Calculated properties

Q: What does r²SCAN+D4 give for Br2ClHRb4 (space group P2/m) (ε_[001] = -2%, uniaxial)?
A: The energy relative to the unstrained structure is 0.672 meV atom⁻¹ and the applied uniaxial stress (σ > 0 for tension) is -0.286 GPa.

Q: What does DFT (r2SCAN) give for Ag2BaBr8 (space group I422) (ε_[110] = +2%, uniaxial) (remark: doubtful: it relaxed to a cell whose proportions differ from the given one's by over 8%)?
A: The energy relative to the unstrained structure is 0.846 meV atom⁻¹ and the applied uniaxial stress (σ > 0 for tension) is 0.390 GPa.

Task: estimate the DFT (PBEsol) result for 2H-BaNiO3 (space group P63/mmc) (-3% axial strain along [0001] at fixed cross-section).
Answer: energy relative to the unstrained structure 9.767 meV atom⁻¹ and applied uniaxial stress (σ > 0 for tension) -8.324 GPa

Task: estimate the BKS (force field) result for beta-cristobalite SiO2 (space group I-42d) (+1% uniaxial strain along [110]) (remark: doubtful).
Answer: energy relative to the unstrained structure 0.419 meV atom⁻¹ and applied uniaxial stress (σ > 0 for tension) 0.823 GPa

Task: estimate the r²SCAN+rVV10 result for BiSc3SeTe5 (space group Cm) (+2% equibiaxial strain in (100), other strain components zero).
Answer: energy relative to the unstrained structure 7.082 meV atom⁻¹ and mean in-plane stress (negative in compression) 1.793 GPa

Task: estimate the DFT (PBEsol) result for rocksalt OSr (applied [001]–[110] shear of +3.6%).
Answer: energy relative to the unstrained structure 3.812 meV atom⁻¹ and shearing stress (τ) 1.973 GPa

Task: estimate the DFT (PBEsol) result for As4Be2SiSn (space group I-4) ((110) plane strained biaxially by +1.6%).
Answer: energy relative to the unstrained structure 5.242 meV atom⁻¹ and mean in-plane stress (negative in compression) 2.537 GPa

Q: What does DFT (r2SCAN) give for AsGaIn5PSb4 (space group Cm) (+1% axial strain along [100] at fixed cross-section)?
A: The energy relative to the unstrained structure is 0.746 meV atom⁻¹ and the applied uniaxial stress (σ > 0 for tension) is 0.758 GPa.

Q: What does DFT (r2SCAN) give for CaO5PbZr (space group P-1) (ε_[100] = +2.4%, uniaxial)?
A: The energy relative to the unstrained structure is 3.524 meV atom⁻¹ and the applied uniaxial stress (σ > 0 for tension) is 3.305 GPa.

Task: estimate the GFN1-xTB (tight binding) result for CaF2-type NiSi2 (-2.25% equibiaxial strain in (110), other strain components zero).
Answer: energy relative to the unstrained structure 10.36 meV atom⁻¹ and mean in-plane stress (negative in compression) -5.258 GPa

Task: estimate the PET-MAD-S 1.6 (machine-learned potential) result for Al4As3Ga2N3 (space group Cm) (ε_[100] = +1.6%, uniaxial) (remark: doubtful: this method may have relaxed the cell to another structure than the given one).
Answer: energy relative to the unstrained structure -1.176 meV atom⁻¹ and applied uniaxial stress (σ > 0 for tension) -2.720 GPa

Task: estimate the vdW-DF result for Cd2Hg2MgSe5 (space group I-4m2) (-3.6% axial strain along [110] at fixed cross-section).
Answer: energy relative to the unstrained structure 6.504 meV atom⁻¹ and applied uniaxial stress (σ > 0 for tension) -1.863 GPa

Q: What does SevenNet-l3i5 (machine-learned potential) give for BeTe4Zn3 (space group P-4m2) ((100) plane strained biaxially by -1.2%)?
A: The energy relative to the unstrained structure is 2.242 meV atom⁻¹ and the mean in-plane stress (negative in compression) is -1.073 GPa.

Q: What does DFT (r2SCAN) give for Cd6SeTe5 (space group Cm) ((010) plane strained biaxially by +2.25%)?
A: The energy relative to the unstrained structure is 6.870 meV atom⁻¹ and the mean in-plane stress (negative in compression) is 1.441 GPa.

Q: What does SevenNet-l3i5 (machine-learned potential) give for HgTe2Zn (space group P3m1) ((11-20) plane strained biaxially by -1.5%)?
A: The energy relative to the unstrained structure is 2.731 meV atom⁻¹ and the mean in-plane stress (negative in compression) is -0.862 GPa.

Task: estimate the DFT (r2SCAN) result for TaNbAsP (space group Pc) (+1.5% biaxial strain in the (010) plane).
Answer: energy relative to the unstrained structure 9.632 meV atom⁻¹ and mean in-plane stress (negative in compression) 5.976 GPa

Q: What does PET-OMat-S (machine-learned potential) give for FeB-type BMn (space group Pnma) (+2% equibiaxial strain in (100), other strain components zero)?
A: The energy relative to the unstrained structure is 14.27 meV atom⁻¹ and the mean in-plane stress (negative in compression) is 12.94 GPa.

Q: What does GFN1-xTB (tight binding) give for AlB3N4 (space group P-4m2) (+3% axial strain along [110] at fixed cross-section)?
A: The energy relative to the unstrained structure is 9.832 meV atom⁻¹ and the applied uniaxial stress (σ > 0 for tension) is 14.42 GPa.

Task: estimate the DFT (r2SCAN) result for AlGa2N4Sc (space group P3m1) ((0001) plane strained biaxially by -3%).
Answer: energy relative to the unstrained structure 26.54 meV atom⁻¹ and mean in-plane stress (negative in compression) -12.34 GPa

Task: estimate the Vashishta (force field) result for zinc-blende InP (space group F-43m) (+0.8% uniaxial strain along [110]).
Answer: energy relative to the unstrained structure 0.418 meV atom⁻¹ and applied uniaxial stress (σ > 0 for tension) 0.660 GPa

Task: estimate the DFT (PBEsol) result for SiSn (space group P63mc) (-0.5% biaxial strain in the (0001) plane).
Answer: energy relative to the unstrained structure 0.617 meV atom⁻¹ and mean in-plane stress (negative in compression) -0.740 GPa

Task: estimate the DFT (PBEsol) result for S3Se2TeZn6 (space group P3m1) ((0001) plane strained biaxially by +0.75%).
Answer: energy relative to the unstrained structure 0.995 meV atom⁻¹ and mean in-plane stress (negative in compression) 0.974 GPa

Task: estimate the TM result for AlBN2 (space group P-4m2) ((110) plane strained biaxially by -0.75%).
Answer: energy relative to the unstrained structure 1.392 meV atom⁻¹ and mean in-plane stress (negative in compression) -3.511 GPa

Task: estimate the PET-OMat-S (machine-learned potential) result for HP-Bi2O3 ((0001) plane strained biaxially by -1.6%).
Answer: energy relative to the unstrained structure 2.530 meV atom⁻¹ and mean in-plane stress (negative in compression) -1.599 GPa